At the DFT (PBE) level, B1 N1 Si2 in Pmm2, no. 25 shows an enthalpy of formation of 0.1 eV/atom.
At the PBE+D3(BJ) level, Re1 S3 Se1 W1 in P3m1, no. 156 shows an enthalpy of formation of -0.6 eV/atom.
At the DFT (PBE) level, Al1 As1 Ga1 N1 in Pmm2, no. 25 shows an enthalpy of formation of -0.3 eV/atom.
According to DFT-LDA, Si2CO2 in I-4m2 (remark: doubtful: it includes the strain energy of another functional's geometry) has an enthalpy of formation of -1.8 eV/atom.
At the DFT (PBEsol) level, Al2 As3 Ga1 In1 N1 in Amm2, no. 38 shows an enthalpy of formation of -0.2 eV/atom.
At the PET-OMat-S (machine-learned potential) level, ordered WTiSe₀.₅Te₃.₅ in P3m1, no. 156 (remark: doubtful: it includes the strain energy of another functional's geometry) shows an enthalpy of formation of -0.4 eV/atom.
According to DFT (PBE), the La-Ag-Cd-Ga compound La₂Ag₄CdGa in R3̄m, no. 166 has an enthalpy of formation of -0.3 eV/atom.
According to DFT (PBE), HfSnO₄ (hafnium tin oxide) in Cmmm, no. 65 has an enthalpy of formation of -2.5 eV/atom.
At the PET-MAD-S 1.6 (machine-learned potential) level, ordered HfS₁.₅Te₀.₅ in P3m1, no. 156 (remark: doubtful: it includes the strain energy of another functional's geometry) shows an enthalpy of formation of -1.4 eV/atom.
According to PET-MAD-S 1.6 (machine-learned potential), ordered Sn₀.₂Ge₀.₆Si₀.₂ in R3m, no. 160 has an enthalpy of formation of 0.1 eV/atom.
According to PET-MAD-S 1.6 (machine-learned potential), Rb₂Pd₃Te₄ (rubidium palladium telluride) in Fddd, no. 70 has an enthalpy of formation of -0.7 eV/atom.
At the RPBE level, the Mn-Fe-Ni compound MnFeNi₆ in Cmmm, no. 65 (remark: doubtful: it includes the strain energy of another functional's geometry) shows an enthalpy of formation of -0.1 eV/atom.
At the TPSS level, gallium tantalate in C2, no. 5 (remark: doubtful: it includes the strain energy of another functional's geometry) shows an enthalpy of formation of -2.3 eV/atom.
According to DFT (PBEsol), Nb3CN2 in P-3m1 has an enthalpy of formation of -1.0 eV/atom.
According to DFT (PBE), CaNaO₂ (calcium sodium oxide) in P4/mmm, no. 123 has an enthalpy of formation of -1.8 eV/atom.
According to SevenNet-l3i5 (machine-learned potential), LaBiAl₂O₆ (lanthanum bismuth aluminum oxide) in I4̄2m, no. 121 has an enthalpy of formation of -2.7 eV/atom.
According to PET-OMAD-S (machine-learned potential), BeHg₂Zn₂Te₅ (beryllium mercury zinc telluride) in R3m, no. 160 has an enthalpy of formation of -0.2 eV/atom.
According to rev-vdW-DF2, Bi1 Ge1 Sb3 Te7 in P3m1, no. 156 has an enthalpy of formation of -0.1 eV/atom.
At the PET-OMat-S (machine-learned potential) level, ordered PbTe₀.₅S₀.₅ in R3̄m, no. 166 shows an enthalpy of formation of -0.5 eV/atom.
At the r2SCAN meta-GGA level, Pb2SnTiO6 in P4/mmm shows an enthalpy of formation of -2.1 eV/atom.
According to PBE+D3, CuCdS₂ (copper cadmium sulfide) in C2/m, no. 12 (remark: doubtful: it includes the strain energy of another functional's geometry) has an enthalpy of formation of -0.3 eV/atom.
According to DFT (PBE), Nb₄Ni₃P₈ (niobium nickel phosphide) in P4̄m2, no. 115 has an enthalpy of formation of -0.7 eV/atom.
At the DFT (PBE) level, titanium arsenide in P6₃/mmc, no. 194 shows an enthalpy of formation of -0.9 eV/atom.
At the PET-OMat-S (machine-learned potential) level, dicalcium germanide in Fm3̄m, no. 225 shows an enthalpy of formation of -0.6 eV/atom.